DFT results

| crystal | space group | theory | avg. Bader charge (Ti) [e] | avg. Bader charge (Fe) [e] | avg. Bader charge (Co) [e] |
|---|---|---|---|---|---|
| Co2FeTi | P4/mmm | DFT-r2SCAN | 1.34 | 0.22 | -0.78 |